{"compound": "S2 Se4 Sn1 Zr2", "space_group": "C2", "method": "r²SCAN+rVV10", "V/N [Å3/atom]": 25.4}
{"compound": "Ge1 S2 Se6 Sn3", "space_group": "P3m1", "method": "r²SCAN+D3(BJ)-ATM", "V/N [Å3/atom]": 24.9}
{"compound": "Ba1 Fe2 S6 Sr1", "space_group": "Fm-3m", "method": "GGA-PBEsol", "V/N [Å3/atom]": 19.5}
{"compound": "Al2 As5 In3", "space_group": "R3m", "system": "at p = 4 GPa", "method": "DFT-LDA", "V/N [Å3/atom]": 24.1}
{"compound": "Rh1 Sc1 Ti1", "space_group": "P4/nmm", "method": "BEEF-vdW", "V/N [Å3/atom]": 17.9}
{"compound": "TiNiCuZn", "space_group": "F-43m", "method": "GGA-PBEsol", "V/N [Å3/atom]": 12.5}
{"compound": "Rb3ClBr2", "space_group": "P-3m1", "system": "at 0.5 GPa", "method": "MS2", "V/N [Å3/atom]": 38.7}
{"compound": "GaBNP", "space_group": "P3m1", "system": "at 4 GPa", "method": "vdW-DF-cx", "V/N [Å3/atom]": 11.5}
{"compound": "Ag1 Cu3 Pd2", "space_group": "P4/mmm", "method": "DFT-LDA", "V/N [Å3/atom]": 12.9}
{"compound": "InTiZnGa", "space_group": "Pmmm", "method": "mBEEF", "V/N [Å3/atom]": 16.7}
{"compound": "F6 Pb1 W1", "space_group": "P312", "method": "r²SCAN+SOC", "V/N [Å3/atom]": 17.1}
{"compound": "InScAlN3", "space_group": "C2/m", "method": "GGA-PBEsol", "V/N [Å3/atom]": 10.7}